Calculated properties

An O atom (neighbours Ga at 1.85 Å (which has 4 O), Ga at 1.87 Å (3 O), Zn at 2.17 Å (6 O); 2.92 Å from the defect) at an O vacancy (charge 0; the missing O was bonded to 2 Ga and 1 Zn; nearest metals Ga at 1.5 Å, Ga at 1.7 Å, Zn at 2.2 Å, Ga at 3.2 Å and Ga at 3.3 Å) in Ga-Zn-O in the amorphous phase (Ga:Zn at. ratio 2:1) was studied in r2SCAN ΔSCF (remark: not checked against measurements; a learned potential made the glass), where its XPS chemical shift ΔE_b of the O 1s level relative to its mean in the defect-free film equals -0.58 eV.

An O atom (neighbours Ga at 1.81 Å (which has 4 O), Zn at 2.04 Å (4 O), In at 2.13 Å (5 O)) in In-Ga-Zn oxide (amorphous, 1:1:2 metal atomic ratio) (defect-free, quenched sample 2) was studied in HSE06 ΔSCF on r2SCAN geometries (remark: not checked against measurements; a learned potential made the glass), where its XPS chemical shift ΔE_b of the O 1s level relative to its mean in the defect-free film equals -0.45 eV.

An O atom (of a hydroxyl; neighbours Ga at 1.92 Å (which has 5 O), In at 2.26 Å (6 O), In at 2.54 Å (6 O); H at 1.028 Å; 1.03 Å from the defect) at interstitial H (charge -1; as a hydroxyl; nearest metals Ga at 2.3 Å, Zn at 2.5 Å, Ga at 2.6 Å, In at 2.8 Å and In at 2.8 Å) in amorphous In-Ga-Zn oxide (In:Ga:Zn = 3:2:1) was studied in r2SCAN ΔSCF (remark: a learned potential made the glass; metals trap two of the electrons, and in HSE06 such forms are almost never as stable as charge +1; includes a lasting rearrangement of the glass; without the cell's charged background, about 0.2 eV higher per unit of positive charge), where its XPS chemical shift ΔE_b of the O 1s level relative to its mean in the defect-free film equals 1.27 eV.

Within PBEsol ΔSCF on r2SCAN geometries, carbon substituting for oxygen (CO) in rutile tin dioxide [#136] (charge +2, atom: O with 1 C at 1.28 Å and 2 Sn at 2.14 to 2.43 Å, 1.3 Å from the defect) (remark: such values missed their lab check) is found to have a change in oxygen 1s binding energy from its perfect-crystal value of 2.76 eV.